{"compound": "Y2ScN3", "space_group": "C2/m", "method": "HSE06", "volume [Å³/atom]": 13.5}
{"compound": "Cu2GeTe2Se", "space_group": "Imm2", "method": "r²SCAN", "volume [Å³/atom]": 25.0}
{"compound": "LiAgI2", "space_group": "P3m1", "method": "r2SCAN+rVV10", "volume [Å³/atom]": 33.5}
{"compound": "Tb3InS", "space_group": "Pnma", "method": "r2SCAN+rVV10", "volume [Å³/atom]": 26.5}
{"compound": "Ca16PdSi7O32", "space_group": "Cm", "method": "r²SCAN", "volume [Å³/atom]": 13.9}
{"compound": "Ba24Ge7O36(NO4)", "space_group": "I-4m2", "method": "r²SCAN", "volume [Å³/atom]": 17.2}
{"compound": "CrGe2", "space_group": "P6222", "system": "spin polarization neglected", "method": "r²SCAN", "volume [Å³/atom]": 13.6}
{"compound": "CaAg6Cd6", "space_group": "Immm", "method": "r2SCAN+rVV10", "volume [Å³/atom]": 20.0}